With r2SCAN, at 0 K, by one route, we obtain for Ba2BiSbO6 (R-3) a spontaneous electric polarisation (Ps) of 0 μC/cm2.